First-principles data

Formula, Symmetry, Functional, Electron effective mass m* [m_e]
triclinic C10H2F4O2Te, "P-1, #2", HSE06+D3, 1.12